Computed values

| Crystal | System | Functional | Remark | Energy of the substitutional As above the most stable state of As there [eV] | Energy of the pair of substitutional As and a vacancy on Rh sites above the most stable state of As there [eV] |
|---|---|---|---|---|---|
| As diffusion along the coincidence interface of Rh(111) with Ti-terminated TiN(111) | matched at 16:13 surface cells, rotated by 13.9°, TiN strained by -0.4% and -0.4% | r2SCAN | this method missed its lab check; an idealized interface | 0.00 | 1.11 |